Crystal  Space group  System  Theory  Remark  Result
clean Mo(110) surface  -  band of the rock of CH3 bonded to C (mixed with the bend of CH bonded to two C and three Mo; bend of CH bonded to two C, Mo and Pt; one mode per cell) at the reacting site after the step Pt(MeCp)Me3 → Pt(MeCp)Me2* + Me*, 1.1 nm² cell  GGA-PBEsol  not checked against measurements; other bonds also changed, which the equation doesn't show; the product may have lower forms  infrared intensity (per cell, field normal to the surface) 0.1 km/mol
pristine amorphous InGaZnO4  -  etch step *GaF + HF(g) → *GaF-F + H (on 1 O), where F is shared with In (HF splitting its H-F bond; once the site has reacted with 1 HF), at a site with one Ga that starts bonded to O at 1.87, O at 1.89, O at 1.90, O at 1.94 and F at 2.20 Å, 1.16 nm² cell  RPBE//r2SCAN+rVV10  not checked against measurements; a barrierless path may exist; a higher saddle may lie on the way; one patch of a glass that a learned potential made; the reference surface relaxed to a lower form; the saddle covers only a later part of the step  activation barrier (from the start of the path) 0.23 eV; transition-state energy (relative to the separated reactants) -0.55 eV; overall barrier (largest rise from any state to a later one) 0.32 eV
hydroxylated (0001) face of La2O3 in the hexagonal phase with an areal density of 10.0 OH per nm²  -  band of the antisymmetric La-O stretch of O bonded to Hf and three La (one mode per cell) at the reacting site after the step O-HfCl3* + H2O → O-HfCl2(OH)* + HCl (earlier: HfCl4 binds at O-H and loses Cl as HCl), 1.2 nm² cell  rev-vdW-DF2  such values missed their lab check in r2SCAN+rVV10; one of several forms of this termination; the product may have lower forms; less sure, as it couples to atoms that were held  harmonic wavenumber 422 cm-1
vapour-phase ligand metathesis Pt(CH3)2(1,5-C8H12) + Al(CH3)2Cl → Pt(CH3)Cl(1,5-C8H12) + Al(CH3)3  -  cod: 1,5-cyclooctadiene  ωB97M-V//ωB97X-D3(BJ)  not checked against measurements; the saddle lies below the separated products; part of the path wasn't followed, so the barrier may be higher  transition-state enthalpy at 298 K (relative to the separated reactants, singlet path) -2.8 kJ/mol
(2×2)-O_hcp/Ru(0001) at θ_O = 0.25  -  C atom (in C4H11NSi; bonded to 3 H and C; 3.3 Å above the adsorbate-free surface's top heavy atom) of reacted SiH3(NEt2) (split into C4H11NSi (on O and Ru) and 2 × H (on Ru)), coverage 0.99 per nm²  PBEsol ΔSCF on r2SCAN+rVV10 geometries  not checked against measurements; other products may be lower; the hole is probably overscreened in this small cell  core-level C 1s binding-energy shift (relative to C bonded to 3 H and C in gaseous SiH3(NEt2), after adding the adsorbate-free surface's work function) -0.26 eV
a bilayer of GaSe-type GaInSe2 (Se-Ga-In-Se from the bottom) in AbbA CbbC stacking  -  sites lettered from the bottom, anions in capitals  rev-vdW-DF2 with spin-orbit coupling  not checked against measurements  valence band maximum relative to the vacuum above (at 0.19 of the way from Γ to K) -5.893 eV; share of the valence band maximum on layer 1 from the bottom 38 %; share of the valence band maximum on layer 2 from the bottom 62 %; conduction band minimum relative to the vacuum above (at Γ) -5.018 eV; share of the conduction band minimum on layer 1 from the bottom 59 %; share of the conduction band minimum on layer 2 from the bottom 41 %
cyclo[C(CH2O)CHCHCHCH]* on Pt(111)  -  -  r2SCAN+rVV10//rev-vdW-DF2  the same calculation in rev-vdW-DF2 missed its lab check  formation energy (against H2O(g), CH4(g) and H2(g)) 6.44 eV
hydroxylated monoclinic ZrO2(-111) surface (4.5 bridging OH/nm²)  -  O atom (in C9H17N2O3Zr; bonded to C and O, and to Zr of the surface) of the adsorbed product of the step O-Zr(C5H5)(NMe2)2* + O3 → O-Zr(C5H5)(NMe2)(NMeCH2-OOOH)* (earlier: ZrCp(NMe2)3 binds at O-H and loses NMe2 as HNMe2), coverage 0.75 per nm²  r2SCAN on r2SCAN+rVV10 geometries  the product may have lower forms; less sure, as electrons probably drifted into a level that the hole pulls down  Bader charge of O (with the core hole, counting its charge) -0.41 e; adsorbate's gain of Bader electrons with the core hole (which overstates the charge transfer) 0.25
amorphous GaZnO_x (Ga/Zn = 1/5)  -  O atom (bonded to 4 Zn at 1.96 to 2.09 Å), defect-free, quenched sample 7  r2SCAN with semicore states  such values missed their lab check; a learned potential made the glass  quadrupole coupling C_Q of ¹⁷O -1.62 MHz
corundum (aluminum oxide)  -  Hf–O complex (Hf_Al–O_i), charge +1, atom: O with 1 O at 1.43 Å and 3 Al at 1.87 to 1.99 Å, bonded to the defect's own O  r²SCAN  -  Bader charge of O (ground state) -0.94 e; change in the Bader charge of O (from the perfect crystal) 0.73 e
IrAl  Pm-3m, no. 221  Mg substituting for Al (Mg_Al)  r²SCAN  not checked against measurements; the ideal crystal is unstable in this method  solution energy (against bulk Mg and bulk Al) 0.26 eV
α-cristobalite SiO2(101) at 4.9 OCH3/nm²  -  etch step (*O)3Si(OCH3) + HF(g) → (*O)2SiF(OCH3) + *OH (HF breaking the Si-O back bond), 1.63 nm² cell  transition-state theory on rev-vdW-DF2//r2SCAN+rVV10  r2SCAN+rVV10 missed its lab check on barriers  log10 of the rate of crossing the barrier in s⁻¹ (from the gas at 1 Torr, per free site, 25 °C) -11.5; log10 of the rate of crossing the barrier in s⁻¹ (from the gas at 1 Torr, per free site, 250 °C) -5.6; log10 of the rate of crossing the barrier in s⁻¹ (from the gas at 1 Torr, per free site, 600 °C) -2.4; log10 of the rate constant of crossing the barrier in s⁻¹ (from the adsorbed state, 25 °C) -9.0; log10 of the rate constant of crossing the barrier in s⁻¹ (from the adsorbed state, 250 °C) 0.0; log10 of the rate constant of crossing the barrier in s⁻¹ (from the adsorbed state, 600 °C) 4.7
CH3OH on Rh(211) in the presence of preadsorbed EtCp (1.7 ligands/nm²)  -  1.78 nm² cell  RPBE//rev-vdW-DF2  the same calculation in rev-vdW-DF2 missed its lab check on clean surfaces  adsorption energy (negative if bound) -0.03 eV
monoclinic gallium(III) oxide  -  Be–vacancy complex (Be_Ga–Va_O), on the Ga site with 4 O neighbours at a mean 1.84 Å and the O site with 3 Ga neighbours at a mean 1.91 Å, net spin 1 μB at charge 0 and 0 μB at charge -1, in a metastable form at charge -1  DD-r2SCAN  one charge is never the lowest (negative U); the host also self-traps holes; from an extrapolated curve; such barriers missed their lab check, and real ones can be far lower  Marcus capture barrier (hole capture at charge -1) 1.22 eV
the aqueous cleavage of the Si-O bond of Si(OH)F2-OSiH3 (a cluster model of SiO2) by water  -  4 further explicit waters, in pure water, associative path  ωB97M-V/C-PCM//B3LYP-D4  this method missed its lab check; in ωB97M-V/SMD it lies below a neighboring minimum, so is no barrier from that side  Gibbs energy of the fourth transition state relative to the separated reactants (Si-O breaks, 25 °C) 44.5 kJ/mol
(Ca, Si) co-doped layered hexagonal GaN with 16.7% Ca and 16.7% Si on the cation sites, layers held flat  -  clamped to the wurtzite phase's (0001) plane at +2% biaxial strain, one quasi-random Ga32Ca8Si8N48 cell  HSE06 on r2SCAN+rVV10 geometries  not checked against measurements  highest filled level relative to the wurtzite film's (aligned at the anions) 0.23 eV; lowest empty level relative to the wurtzite film's (aligned at the anions) 0.08 eV
o-hafnia  Pca21, no. 29  Si–Zr complex (Si_Hf–Zr_Hf), charge -1, spin 1/2, about C1 symmetry, nucleus: O with 3 Hf at 2.08 to 2.14 Å, 2.61 Å from the atom with the most spin  HSE  the electron may be partly the host's own  principal ¹⁷O hyperfine value (smallest in size) -43.4 MHz; principal ¹⁷O hyperfine value (middle in size) -43.4 MHz; principal ¹⁷O hyperfine value (largest in size) -58.6 MHz; core-polarization part of the isotropic ¹⁷O hyperfine coupling 3.25 MHz
4H-silicon carbide  -  Al–Ge complex (Al_Si–Ge_Si), on the hexagonal site of Si and the hexagonal site of Si, net spin 1 μB at charge 0 and 0 μB at charge -1  HISS  the pair isn't bound at some charges; such values missed their lab check  effective phonon energy (charge 0, along the 0/-1 configuration coordinate) 56 meV; relaxation energy (charge -1, from the geometry of charge 0) 0.52 eV; Huang Rhys factor (charge -1, from the geometry of charge 0) 6.6; effective phonon energy (charge -1, along the 0/-1 configuration coordinate) 74 meV; emission width at 0 K (electron capture at charge 0) 0.51 eV
a free-standing (100) film of 6 cation layers cut from polar orthorhombic (Pca21) HfO2  -  polar axis c, 1×2 cell, bare, doped with 1 Ta for Hf and 1 N for O per 51 Å² cell, dopants in the middle layers  r2SCAN+rVV10  not checked against measurements; the doped film is only metastable  mean change on doping in the bond vectors of cation layer 1 (counted from the surface, mean of both faces) 0.03 Å; mean change on doping in the bond vectors of cation layer 2 (counted from the surface, mean of both faces) 0.07 Å; mean change on doping in the bond vectors of cation layer 3 (counted from the surface, mean of both faces) 0.08 Å
the gas-phase ligand exchange MoHCp(CO)3 + AlCl3 → MoHCl(CO)3 + AlCpCl2  -  -  ωB97X-D3(BJ)  -  Mo-Cl distance (new bond in the first product) 2.29 Å; Mo-Cl Mayer bond order (new bond in the first product) 0.92; Hirshfeld charge on the Mo in the first product 0.42 e; Al-C distance (new bond in the second product) 2.19 Å; Al-C Mayer bond order (new bond in the second product) 2.18; Hirshfeld charge on the Al in the second product 0.46 e
a bilayer of GaSe-type Ga2SeTe (Te-Ga-Ga-Se from the bottom) on SnSe2 in AbC AbbA stacking  -  sites lettered from the bottom, anions in capitals, strained to a common lattice  rev-vdW-DF2 with spin-orbit coupling  not checked against measurements; rough, as the gap is nearly or fully closed  valence band maximum relative to the vacuum above (at Γ) -5.148 eV; share of the valence band maximum on layer 1 from the bottom 0.00 %; share of the valence band maximum on layer 2 from the bottom 100 %; conduction band minimum relative to the vacuum above (at M) -5.430 eV; share of the conduction band minimum on layer 1 from the bottom 92 %; share of the conduction band minimum on layer 2 from the bottom 8 %
amorphous GaZnO_x (Ga/Zn = 1/2)  -  Ga atom (bonded to 4 O; to 5 O without the defect; 2.30 Å from the defect) at an O vacancy (charge +2; the missing O was bonded to 1 Ga and 3 Zn; nearest metals Zn at 2.1 Å, Ga at 2.3 Å, Zn at 2.5 Å, Zn at 2.7 Å and Zn at 2.9 Å)  HSE06 on r2SCAN geometries  such values missed their lab check; a learned potential made the glass; includes a lasting rearrangement of the glass  quadrupole coupling C_Q of ⁷¹Ga 28.3 MHz
zircon (ZrSiO4)  -  N–vacancy complex (N_O–Va_O), charge +2, spin 1/2, about Cs symmetry, nucleus: Zr with 6 O at 2.05 to 2.33 Å and 1 N at 2.23 Å, 2.23 Å from the atom with the most spin  PBEsol on HSE06 geometries  the isotropic part is numerically unsure by about 3 MHz; the isotropic part lacks core polarization  isotropic ⁹¹Zr hyperfine coupling a 12.6 MHz
the gas-phase oxidative addition W(CO)5 + HF → WHF(CO)5  -  -  transition-state theory with Eckart tunneling on r2SCAN-D4//ωB97X-D3(BJ)  the same calculation in ωB97M-V missed its lab check on rates; may be far slower at low pressure  log10 of the rate constant in cm³ molecule⁻¹ s⁻¹ (100 °C, high-pressure limit) -18.7; log10 of the rate constant in cm³ molecule⁻¹ s⁻¹ (200 °C, high-pressure limit) -17.4; log10 of the rate constant in cm³ molecule⁻¹ s⁻¹ (300 °C, high-pressure limit) -16.5; log10 of the rate constant in cm³ molecule⁻¹ s⁻¹ (400 °C, high-pressure limit) -15.9